Computed values

Within r²SCAN, Al3 Ge1 O8 Sc1 (Cm, No. 8) is found to have a mean Al–neighbor distance (4 nearest neighbors) of 1.818 angstrom and a mean Sc–neighbor distance (4 nearest neighbors) of 2.043 angstrom.
Within r²SCAN, Al2 As2 In1 Sb1 (Cm, No. 8) is found to have a mean Al–neighbor distance (4 nearest neighbors) of 2.551 angstrom.
Al3 As2 B1 P2 (Fmm2, No. 42) was studied in HSE06, where its mean Al–neighbor distance (4 nearest neighbors) equals 2.411 angstrom.
Al2 In2 O8 Sn1 (C2/m, No. 12) was studied in r²SCAN, where its mean Al–neighbor distance (4 nearest neighbors) equals 1.785 angstrom.
Within r²SCAN, Al2 In1 P3 (Cc, No. 9) is found to have a mean Al–neighbor distance (4 nearest neighbors) of 2.377 angstrom.
Al1 As1 Ga1 In1 P2 (C222<sub>1</sub>, No. 20) was studied in HSE06, where its mean Al–neighbor distance (4 nearest neighbors) equals 2.408 angstrom.
In2Al3GaAs4P2 (Cm) was studied in HSE06, where its mean Al–neighbor distance (4 nearest neighbors) equals 2.456 angstrom and its mean Ga–neighbor distance (4 nearest neighbors) equals 2.473 angstrom.
Within r²SCAN, Al1 Ba2 Te4 (P2<sub>1</sub>/m, No. 11) is found to have a mean Al–neighbor distance (4 nearest neighbors) of 2.621 angstrom.